{"compound": "SiH2Cl2 adsorbed on bare Ru(0001)", "system": "coverage 0.99 per nm², reacted: split into SiCl2 (on Ru) and 2 × H (on Ru), 2 Si-H bonds opened", "method": "rev-vdW-DF2", "shortest Si-Ru bond length between adsorbate and surface [Å]": 2.34}
{"compound": "SiCl/RuSi(110) (CsCl-type, Ru/Si-terminated)", "method": "rev-vdW-DF2", "minimum adsorbate–surface Si–Ru distance [Å]": 2.30, "shortest bond from adsorbate Si to surface Si [Å]": 2.78, "intra-adsorbate Si–Cl bond length [Å]": 2.06}
{"compound": "Si2H6 adsorbate on a clean RuAl(110) substrate", "system": "coverage 1.00 per nm², reacted: split into 2 × SiH (on Ru) and 4 × H (on Ru), 4 Si-H and 1 Si-Si bonds opened", "method": "vdW-DF2", "shortest Si-Ru bond length between adsorbate and surface [Å]": 2.31}